Calculated properties

post-perovskite magnesium metagermanate, substitutional sodium on the magnesium site by the study of a defect (r2SCAN, against HSE06's band edges, with one trapped carrier's self-interaction removed) -> formation energy of the defect with the Fermi level at mid-gap, under growth conditions that favour it 0.34 eV, ΔH_f of the defect at E_F = E_VBM + E_g/2 on its energetically preferred site, in its most favorable growth limit 0.34 eV
ordered In0.75Ga0.25Sb (space group I-42m), arsenic interstitial defect by the study of a defect (r2SCAN+rVV10, against HSE06's band edges) -> formation energy of the defect with the Fermi level at mid-gap, under growth conditions that favour it 2.47 eV, interstitial formation energy at mid-gap (elemental reference) 2.00 eV
orthorhombic tin tungstate, sodium interstitial defect by the study of a defect (r2SCAN, against HSE06's band edges) -> formation energy of the defect with the Fermi level at mid-gap, under growth conditions that favour it 1.34 eV, interstitial formation energy at mid-gap (elemental reference) -1.02 eV
Sb3AsTe6 (space group P2_1/m), chlorine interstitial defect by the study of a defect (r2SCAN+rVV10, against HSE06's band edges) -> formation energy of the defect with the Fermi level at mid-gap, under growth conditions that favour it 0.73 eV, interstitial formation energy at mid-gap (elemental reference) -0.62 eV
Cd2Zn2TeSe3 (space group C2), K on Zn's site by the study of a defect (r2SCAN+rVV10, against HSE06's band edges, with one trapped carrier's self-interaction removed) -> formation energy of the defect with the Fermi level at mid-gap, under growth conditions that favour it 1.75 eV, ΔH_f of the defect at E_F = E_VBM + E_g/2 on its energetically preferred site, in its most favorable growth limit 1.75 eV
zinc-blende magnesium telluride, substitutional lithium on the magnesium site by the study of a defect (r2SCAN+rVV10, against HSE06's band edges, with one trapped carrier's self-interaction removed) -> formation energy of the defect with the Fermi level at mid-gap, under growth conditions that favour it 0.14 eV
chalcopyrite ZnGeSb2 (space group I-42d), gallium interstitial defect by the study of a defect (r2SCAN, against HSE06's band edges) -> formation energy of the defect with the Fermi level at mid-gap, under growth conditions that favour it 1.84 eV, interstitial formation energy at mid-gap (elemental reference) 1.51 eV
AgCuGa2O4 (space group P-6m2), oxygen self-interstitial by the study of a defect (r2SCAN, against HSE06's band edges) -> formation energy of the defect with the Fermi level at mid-gap, under growth conditions that favour it 1.23 eV, interstitial formation energy at mid-gap (elemental reference) 0.13 eV
Ba2ErBiO6 (space group C2/m), Rh on Bi's site by the study of a defect (r2SCAN, against HSE06's band edges) -> formation energy of the defect with the Fermi level at mid-gap, under growth conditions that favour it 0.40 eV
BiTaO4 (space group Pnna), interstitial N by the study of a defect (r2SCAN, against HSE06's band edges) -> formation energy of the defect with the Fermi level at mid-gap, under growth conditions that favour it 4.67 eV, interstitial formation energy at mid-gap (elemental reference) 3.64 eV
Zr2TiO6 (space group P42/mnm), Mn on Zr's site by the study of a defect (r2SCAN, against HSE06's band edges) -> formation energy of the defect with the Fermi level at mid-gap, under growth conditions that favour it 0.42 eV
ordered Hg0.25Zn0.75Se (space group Pmn2_1), substitutional phosphorus on the selenium site by the study of a defect (r2SCAN+rVV10, against HSE06's band edges) -> formation energy of the defect with the Fermi level at mid-gap, under growth conditions that favour it 1.00 eV
brookite titanium dioxide, substitutional vanadium on the titanium site by the study of a defect (r2SCAN, against HSE06's band edges) -> formation energy of the defect with the Fermi level at mid-gap, under growth conditions that favour it -0.27 eV, ΔH_f of the defect at E_F = E_VBM + E_g/2 on its energetically preferred site, in its most favorable growth limit -0.27 eV
BeCdGe2As4 (space group I-4), zinc interstitial defect by the study of a defect (r2SCAN, against HSE06's band edges) -> formation energy of the defect with the Fermi level at mid-gap, under growth conditions that favour it 2.42 eV, interstitial formation energy at mid-gap (elemental reference) 1.96 eV
ordered Mg0.5Cd0.5GeP2 (space group I-4), substitutional iron on the germanium site by the study of a defect (r2SCAN, against HSE06's band edges) -> formation energy of the defect with the Fermi level at mid-gap, under growth conditions that favour it 1.89 eV, ΔH_f of the defect at E_F = E_VBM + E_g/2 on its energetically preferred site, in its most favorable growth limit 1.89 eV
Ca2MgO3 (space group P-3m1), substitutional indium on the magnesium site by the study of a defect (r2SCAN, against HSE06's band edges, with one trapped carrier's self-interaction removed) -> formation energy of the defect with the Fermi level at mid-gap, under growth conditions that favour it -0.38 eV, ΔH_f of the defect at E_F = E_VBM + E_g/2 on its energetically preferred site, in its most favorable growth limit -0.38 eV
PbCl2-type barium bromide chloride (space group Pnma), hydrogen interstitial defect by the study of a defect (r2SCAN+rVV10, against HSE06's band edges) -> formation energy of the defect with the Fermi level at mid-gap, under growth conditions that favour it 2.15 eV
CuZn2AlTe4 (space group I-42m), substitutional vanadium on the aluminum site by the study of a defect (r2SCAN, against HSE06's band edges) -> formation energy of the defect with the Fermi level at mid-gap, under growth conditions that favour it 0.73 eV
Ag2CdSnS4 (space group Pm), sodium interstitial defect by the study of a defect (r2SCAN+rVV10, against HSE06's band edges) -> formation energy of the defect with the Fermi level at mid-gap, under growth conditions that favour it 0.15 eV, interstitial formation energy at mid-gap (elemental reference) -2.01 eV
bismuth selenide (Bi2Se3) (space group C2/m), aluminum interstitial defect by the study of a defect (r2SCAN+rVV10, against HSE06's band edges) -> formation energy of the defect with the Fermi level at mid-gap, under growth conditions that favour it 0.52 eV, interstitial formation energy at mid-gap (elemental reference) -1.57 eV
Be2Si2As3P (space group C2), Ge on As's site by the study of a defect (r2SCAN, against HSE06's band edges) -> formation energy of the defect with the Fermi level at mid-gap, under growth conditions that favour it 0.87 eV
ordered Mg0.125Zn0.875O (space group P3m1), substitutional lead on the magnesium site by the study of a defect (r2SCAN, against HSE06's band edges) -> formation energy of the defect with the Fermi level at mid-gap, under growth conditions that favour it 1.05 eV
Ca5Ga6O14 (space group Cmc2_1), lithium interstitial defect by the study of a defect (r2SCAN, against HSE06's band edges) -> formation energy of the defect with the Fermi level at mid-gap, under growth conditions that favour it -0.43 eV, interstitial formation energy at mid-gap (elemental reference) -2.03 eV
zinc orthotitanate (Zn2TiO4) (space group P4_322), copper interstitial defect by the study of a defect (r2SCAN, against HSE06's band edges) -> formation energy of the defect with the Fermi level at mid-gap, under growth conditions that favour it 1.85 eV, interstitial formation energy at mid-gap (elemental reference) 1.85 eV
wurtzite zinc sulfide, iron interstitial defect by the study of a defect (r2SCAN, against HSE06's band edges) -> formation energy of the defect with the Fermi level at mid-gap, under growth conditions that favour it 2.53 eV, interstitial formation energy at mid-gap (elemental reference) 2.53 eV
Cu2HgSnSe3S (space group Cm), fluorine interstitial defect by the study of a defect (r2SCAN, against HSE06's band edges) -> formation energy of the defect with the Fermi level at mid-gap, under growth conditions that favour it 1.38 eV, interstitial formation energy at mid-gap (elemental reference) -1.96 eV
SiB3 (space group Imma), Mn on Si's site by the study of a defect (r2SCAN, against HSE06's band edges) -> formation energy of the defect with the Fermi level at mid-gap, under growth conditions that favour it 2.70 eV
Bi4GeSe7 (space group P-3m1), phosphorus interstitial defect by the study of a defect (r2SCAN+rVV10, against HSE06's band edges) -> formation energy of the defect with the Fermi level at mid-gap, under growth conditions that favour it 1.23 eV, interstitial formation energy at mid-gap (elemental reference) 1.20 eV
Sr3MoO6 (space group R-3), substitutional nitrogen on the oxygen site by the study of a defect (r2SCAN, against HSE06's band edges) -> formation energy of the defect with the Fermi level at mid-gap, under growth conditions that favour it 2.33 eV
ordered Sb2Se2.625S0.375 (space group P-1), substitutional phosphorus on the selenium site by the study of a defect (r2SCAN+rVV10, against HSE06's band edges) -> formation energy of the defect with the Fermi level at mid-gap, under growth conditions that favour it 0.62 eV
AgMg2GaTe4 (space group I-42m), substitutional phosphorus on the tellurium site by the study of a defect (r2SCAN+rVV10, against HSE06's band edges, with one trapped carrier's self-interaction removed) -> formation energy of the defect with the Fermi level at mid-gap, under growth conditions that favour it 0.99 eV
ordered MgGe0.5Si0.5N2 (space group Pmn2_1), substitutional ruthenium on the silicon site by the study of a defect (r2SCAN, against HSE06's band edges) -> formation energy of the defect with the Fermi level at mid-gap, under growth conditions that favour it 4.20 eV